First-principles data

V2IrPd (space group P4/mmm) was studied in DFT (r2SCAN), where its relative change in magnetic moment per unit volumetric strain, (dM/M)/(dV/V) equals 5.89 and its bulk modulus −V(∂P/∂V) equals 210 GPa.

Within DFT (r2SCAN), SrFe2AsN (space group Cmcm) is found to have a relative change in magnetic moment per unit volumetric strain, (dM/M)/(dV/V) of 0.64 and a bulk modulus −V(∂P/∂V) of 96.5 GPa.

Within DFT (r2SCAN), Gd2Co3Si5 (space group Ibam) is found to have a relative change in magnetic moment per unit volumetric strain, (dM/M)/(dV/V) of 0.25 and a bulk modulus −V(∂P/∂V) of 144 GPa.

CePtIn (space group P-62m) was studied in DFT (r2SCAN), where its relative change in magnetic moment per unit volumetric strain, (dM/M)/(dV/V) equals 1.95 and its bulk modulus −V(∂P/∂V) equals 91.1 GPa.

Ba4Sr3Mg (space group P4/mmm) was studied in DFT (r2SCAN), where its relative change in magnetic moment per unit volumetric strain, (dM/M)/(dV/V) equals -0.08 and its bulk modulus −V(∂P/∂V) equals 11.0 GPa.

Within DFT (r2SCAN), VCo5 (space group Cmmm) is found to have a relative change in magnetic moment per unit volumetric strain, (dM/M)/(dV/V) of 1.19 and a bulk modulus −V(∂P/∂V) of 186 GPa.

Tm6FeSb2 (space group P-62m) was studied in r2SCAN+rVV10 (remark: 4f moments left out), where its relative change in magnetic moment per unit volumetric strain, (dM/M)/(dV/V) equals 1.16 and its bulk modulus −V(∂P/∂V) equals 68.5 GPa.

Ti5NbBi2 (space group I4/mmm) was studied in DFT (r2SCAN), where its relative change in magnetic moment per unit volumetric strain, (dM/M)/(dV/V) equals 5.49 and its bulk modulus −V(∂P/∂V) equals 114 GPa.